DFT results

A nanosheet of H1 O2 Sc1 (Cmc21, orthorhombic) (number of layers: 3) was studied in HSE06, where its computed bandgap energy equals 5.46 eV.